Calculated properties

We ran DFT (r2SCAN) on Ga-site Au at the Ga core of the 90° Lomer dislocation in gallium arsenide in F-43m (Burgers vector 1/2⟨110⟩, line along ⟨110⟩, glide plane (001), core structure: 5/7 ring, one defect per 16.0 Å of line) (remark: the crystal between the cell's cores is strongly sheared) and found that its distance from Au to its nearest atom (in the bulk, charge -1) is 2.49 Å, its Löwdin charge of Au (in the bulk, charge -1) is 0.67 e and its Hirshfeld moment of Au (in the bulk, charge -1) is 0.20 μB.